DFT results

## orthorhombic potassium metaniobate, +0.8% isotropic strain within the (010) plane
PET-OMat-S+D3(BJ) (machine-learned potential) results
E_strain: 1.603 meV per atom
average in-plane normal stress (+ tensile, − compressive): 2.359 GPa